First-principles data

ReFe$_{2}$Al in No. 216 was studied in r²SCAN, where its net spin moment equals 1.21 μB per atom.
C$_{12}$H$_{12}$N$_{2}$S$_{2}$ in No. 2 was studied in rVV10, where its hole conductivity effective mass (directional harmonic mean) equals 1.850 m₀.
Within rMS-RPBEl, BaCu$_{2}$O$_{3}$ in No. 65 (remark: doubtful: it includes the strain energy of another functional's geometry) is found to have a formation energy of -1.15 eV atom⁻¹.
Within r²SCAN, Ba6Zn2AgIn3 in Immm (remark: doubtful: the k-mesh, or the interpolation on it, may be too coarse) is found to have an a of 5.932 Å, a b of 8.330 Å and a length of lattice vector c of 17.80 Å.
YCuO3 in Pbcm was studied in MACE-MPA-0 (machine-learned potential), where its shear modulus (VRH average) equals 54.20 GPa, its E$_{Hill}$ equals 143.4 GPa, its Voigt-Reuss-Hill Poisson ratio ν$_{VRH}$ equals 0.323, its longitudinal sound speed in the polycrystalline material equals 6.284 km/s, its polycrystalline transverse sound velocity equals 3.211 km/s and its elastic-constant Debye temperature T$_{D}$ equals 459.5 K.
Al$_{2}$SeSCl$_{2}$ in No. 6 (+1.2% uniaxial strain along [010]) was studied in rev-vdW-DF2 (remark: doubtful), where its hole conductivity effective mass (directional harmonic mean) equals 1.390 m₀.
Within r²SCAN, Sc$_{3}$Ru$_{2}$Ga in No. 123 (+2% biaxial strain in the (001) plane, other dimensions held) is found to have a mean nearest-neighbor separation of 2.804 Å, a shortest Sc–neighbor distance in the first coordination shell of 2.755 Å and a maximum distance from Sc to its first-shell neighbors of 3.560 Å.
Within MS2, Pb$_{2}$CdO$_{3}$ in No. 139 is found to have a hole conductivity effective mass (directional harmonic mean) of 0.477 m₀.
MgPd$_{4}$O$_{8}$ in No. 166 was studied in LDA, where its density of electronic states g(E) within roughly 0.4 eV on either side of the Fermi level equals 0.611 states/eV per atom.
Within WC, NaCrSe$_{2}$ in No. 164 (at 3 GPa) is found to have a calculated band gap E$_{g}$ of 0.81 eV.
Within BLYP, Au4CuZnGa2 in P4/mmm is found to have a density of electronic states g(E) within roughly 0.2 eV on either side of the Fermi level of 0.295 states/eV per atom.
As measured, GeTe (amorphous) at ambient pressure has an optical gap of 0.5 eV (300 K, photon energy where absorption coefficient is 100 cm-1, optical absorption). Within LAK, gamma-GeTe in Pnma (at 2 GPa) is found to have a calculated band gap E$_{g}$ of 0.00 eV.